gaseous Ni(CO), name: carbonylnickel
functional: binary-encounter-Bethe (BEB) theory on G0W0 levels//ωB97X-D3(BJ)
remark: not checked against measurements
electron-impact ionization rate constant (Maxwellian EEDF, Te = 2 eV): 6.7e-16 m³/s
electron-impact ionization rate constant (Maxwellian EEDF, Te = 3 eV): 3.4e-15 m³/s
electron-impact ionization rate constant (Maxwellian EEDF, Te = 5 eV): 1.5e-14 m³/s
electron-impact ionization rate constant (Maxwellian EEDF, Te = 10 eV): 6.1e-14 m³/s